Calculated properties

crystal; functional; remark; result
TaSe2 contact to BiOCl monolayer; r2SCAN+rVV10 with HSE06 band edges; this method failed a lab check: a barrier's change between two contacts, against spectra; p-type Schottky barrier 2.628 eV
4H-SiC covered by a-Si0.6Zr0.4O1.71N0.19; r2SCAN with hybrid band edges; a learned potential made the glass; valence band offset (hole barrier) 2.049 eV
GaN covered by a-Nb0.8Pr0.2O2.3; r2SCAN with hybrid band edges; "a learned potential made the glass; 4f levels left out"; valence band offset (hole barrier) 0.966 eV
crystalline Zr3TiN4 on amorphous HfO2 with 4.5 O/nm² between them; r2SCAN with HSE06 band edges; "a learned potential made the glass; doubtful"; p-type Schottky barrier 3.516 eV
amorphous P0.8B0.2O1.67N0.42 on 4H-SiC; r2SCAN with hybrid band edges; a learned potential made the glass; valence band offset (hole barrier) 1.354 eV
largely disordered Au3Hf gate electrode on a-HfSiO4, with 4.5 interfacial O atoms per nm²; r2SCAN with HSE06 band edges; "a learned potential made the glass; doubtful"; p-type Schottky barrier 3.825 eV
crystalline NbZrN2 gate electrode on a-Al2O3, with 7 interfacial O atoms per nm²; r2SCAN with HSE06 band edges; "a learned potential made the glass; doubtful"; p-type Schottky barrier 3.064 eV
crystalline HfVN2 gate electrode on a-ZrO2, with 4.5 interfacial O atoms per nm²; r2SCAN with HSE06 band edges; "a learned potential made the glass; doubtful"; p-type Schottky barrier 3.549 eV
Pb3Zr gate electrode on a-ZrO2; r2SCAN with HSE06 band edges; "a learned potential made the glass; doubtful"; p-type Schottky barrier 4.03 eV
crystalline MoNbN2 gate electrode on a-ZrO2, with 2 interfacial O atoms per nm²; r2SCAN with HSE06 band edges; "a learned potential made the glass; doubtful"; p-type Schottky barrier 3.561 eV
crystalline Ir3Rh on amorphous HfO2 with 4.5 O/nm² between them; r2SCAN with HSE06 band edges; "a learned potential made the glass; doubtful"; p-type Schottky barrier 2.315 eV
Al3Sb gate electrode on a-Al2O3; r2SCAN with HSE06 band edges; "a learned potential made the glass; doubtful"; p-type Schottky barrier 4.596 eV
crystalline Cr3Hf gate electrode on a-Al2O3; r2SCAN with HSE06 band edges; "a learned potential made the glass; doubtful"; p-type Schottky barrier 4.761 eV
crystalline Ni3Tc gate electrode on a-Al2O3, with 7 interfacial O atoms per nm²; r2SCAN with HSE06 band edges; "a learned potential made the glass; doubtful"; p-type Schottky barrier 2.402 eV
Ti3C2Cl2 contact to PbI2 monolayer; r2SCAN+rVV10 with HSE06 band edges; this method failed a lab check: a barrier's change between two contacts, against spectra; p-type Schottky barrier 2.266 eV
Co3Sc on amorphous SiO2; r2SCAN with HSE06 band edges; "a learned potential made the glass; doubtful"; p-type Schottky barrier 5.652 eV